DFT results

We ran optB88-vdW//r2SCAN+rVV10 on WF6 adsorbed on a full inhibitor layer of acetylacetone (enol) (bound by Hacac + NH2* → C5H7O2* + NH3; 3.4 per nm²) on a-Si3N4 with an areal density of 4.3 per nm² for NH2 and 4.3 per nm² for NH (1.16 nm² supercell) (remark: not checked against measurements; one patch of a glass that a learned potential made; the slab has a lower form) and found that its adsorption energy for molecular (undissociated) adsorption, negative if favorable is -0.45 eV.
We ran rev-vdW-DF2//r2SCAN+rVV10 on GeCl4 adsorbed on bare Ge(100) in the p(2×2) buckled-dimer reconstruction (1.28 nm² supercell) (remark: this method missed its lab check on desorption) and found that its adsorption energy for molecular (undissociated) adsorption, negative if favorable is -0.42 eV.
When dichlorodimethylsilane adsorbed on amorphous Al2O3 with 7.2 OH/nm² (1.11 nm² supercell) is calculated with ωB97M-V//r2SCAN+rVV10 (remark: not checked against measurements; one patch of a glass that a learned potential made; the slab has a lower form), the adsorption energy for molecular (undissociated) adsorption, negative if favorable is -0.95 eV.
We ran r2SCAN+rVV10 on MoCl5 adsorbed on TiN(111) capped with a complete NH layer in place of the next N layer (0.93 nm² supercell) (remark: not checked against measurements; crowded by its periodic images; the adsorbed molecule is an ion) and found that its adsorption energy for molecular (undissociated) adsorption, negative if favorable is -2.46 eV.
When Mo(CO)6 adsorbed on a full inhibitor layer of bis(dimethylamino)dimethylsilane (bound by SiMe2(NMe2)2 + H* → SiC4H12N* + C2H7N; 2.1 per nm²) on amorphous SiO2 with 4.1 OH/nm² (1.45 nm² supercell) is calculated with r2SCAN+rVV10 (remark: not checked against measurements; one patch of a glass that a learned potential made; the slab has a lower form), the adsorption energy for molecular (undissociated) adsorption, negative if favorable is -0.55 eV.
We ran optB88-vdW//r2SCAN+rVV10 on (tert-butyl)phosphine adsorbed on bare Si(100), with buckled dimers (p(2×2)) (1.18 nm² cell) (remark: not checked against measurements) and found that its adsorption energy for molecular (undissociated) adsorption, negative if favorable is -1.69 eV.
We ran rev-vdW-DF2//r2SCAN+rVV10 on trimethylaluminium adsorbed on a full inhibitor layer of acetic acid (bound by AcOH → C2H3O2* + ½ H2; 7.6 per nm²), less one molecule per cell, on bare Ru(0001) surface (1.57 nm² supercell) (remark: not checked against measurements; the inhibitors move aside, over an unknown barrier) and found that its adsorption energy for molecular (undissociated) adsorption, negative if favorable is -0.54 eV.
When HfCl4 adsorbed on NiSi(010) (bare, space group Pnma, shortest axis b) (1.13 nm² supercell) is calculated with RPBE//r2SCAN+rVV10 (remark: not checked against measurements; includes a rearrangement of the surface; the slab has a lower form), the adsorption energy for molecular (undissociated) adsorption, negative if favorable is -0.02 eV.